formula  case  method  remark  result
Hf0.5Zr0.5O2:Lu (Pca2₁, 6.25% cation-site substitution, 1.56% of O sites vacant for charge balance)  (001) film, equibiaxial strain 0%, one SQS realization, cell contents Hf15Zr15Lu2O63  r2SCAN+rVV10  not checked against measurements  cell length a 5.255 Å; cell length b 5.051 Å; c lattice parameter 5.086 Å
wurtzite Al0.67Sc0.33N with germanium substituted on 12.5% of cation sites and a compensating cation-vacancy concentration of 4.17% of cation sites  relaxed lattice parameters and positions (zero stress), one Al24Sc16Ge6N48 SQS, no configurational averaging  r2SCAN+rVV10  not checked against measurements  cell length a 3.271 Å; c lattice parameter 5.017 Å